Calculated properties

Sc4BiAs2 in P21/m, Sb substituting for Bi, 1 in 4 by HSE06 hybrid DFT → substitution energy -0.52 eV
monoclinic BSF in P2$_1$/m, Va$_{\mathrm{B}}$ (q = 0), 24-atom cell, chemical potentials of the pure elements by SevenNet-l3i5 (machine-learned potential) (remark: doubtful: it includes the strain energy of another functional's geometry) → E$_{form}$ 3.01 eV
rhombohedral CdInSbSe in R3m, Al$_{\mathrm{Cd}}$, substituted fraction x = 1/7 by PET-OMAD-S (machine-learned potential) → substitution energy 0.09 eV
rhombohedral Sr$_2$PdZn(11$\bar{2}$0) surface in R3m, 4.4 Å thick film by HSE06 hybrid DFT (remark: doubtful: it includes the strain energy of another functional's geometry) → surface formation energy 0.52 J m-2
rhombohedral AgInSe$_2$ in R$\bar{3}$m, Al$_{\mathrm{Ag}}$, substituted fraction x = 1/7 by DFT (PBEsol) → density of states within about 0.4 eV of the Fermi energy 0.186 states/eV per atom
trigonal MgAs$_2$O$_6$ in P$\bar{3}$1m, Va$_{\mathrm{O}}$ (q = 0), periodic cell with 27 atoms by DFT (PBEsol) → computed largest gap near E$_F$ 1.712 eV, computed energy of the lowest unoccupied state relative to the highest occupied state 1.712 eV
orthorhombic Ti$_2$TaCo$_3$ in Imma by DFT (PBEsol) → atomic volume 12.9 A^3/atom
Ru$_2$Co$_2$NiAl$_5$, (11$\bar{2}$0)-cut slab, about 8 Å thick, orientation given in the ordered crystal's axes, with gallium in place of the outermost aluminum by vdW-DF3-opt1 → density of states within about 0.2 eV of the Fermi energy 0.665 states/eV per atom